1. single gallium adatom supported on monolayer HfS2 in the 1T phase: transition-state theory on PBEsol with r2SCAN+rVV10's prefactor (remark: the same calculation in r2SCAN+rVV10 missed its lab check on barriers) adatom hop rate per path along the easy diffusion direction at 25 °C 2.2e+09 s⁻¹, adatom hop rate per path along the easy diffusion direction at 100 °C 8.3e+09 s⁻¹, adatom hop rate per path along the easy diffusion direction at 250 °C 3.8e+10 s⁻¹
2. a single Bi adatom on Zn(0001): transition-state theory on r2SCAN+rVV10 (remark: this method missed its lab check on barriers) adatom hop rate per path along the easy diffusion direction at 25 °C 2.4e+10 s⁻¹, adatom hop rate per path along the easy diffusion direction at 100 °C 5.5e+10 s⁻¹
3. one Ag adatom on strained Mo(110) (εxx = εyy = +1.5%): transition-state theory on RPBE with r2SCAN+rVV10's prefactor (remark: not checked against measurements; only a scale, as the barrier is under 3 kT) adatom hop rate per path along the easy diffusion direction at 400 °C 5.7e+10 s⁻¹
4. isolated Mn atom on the clean (10-10) surface of wurtzite-phase ZnO: transition-state theory on PBEsol with r2SCAN+rVV10's prefactor (remark: the same calculation in r2SCAN+rVV10 missed its lab check on barriers; the adatom is metastable, as it's lower once it enters or rearranges the surface) adatom hop rate per path along the easy diffusion direction at 25 °C 1.9e+07 s⁻¹, adatom hop rate per path along the easy diffusion direction at 100 °C 2.2e+08 s⁻¹, adatom hop rate per path along the easy diffusion direction at 250 °C 3.7e+09 s⁻¹, adatom hop rate per path along the easy diffusion direction at 400 °C 1.7e+10 s⁻¹